Calculated properties

PBEsol run on Mg6ZrO8 (Fm-3m) finished: calculated smallest valence-to-conduction band gap at the same k-point = 4.423 eV
HSE06 run on HgZn7S4Se4 (P3m1, no. 156) finished: calculated smallest valence-to-conduction band gap at the same k-point = 1.264 eV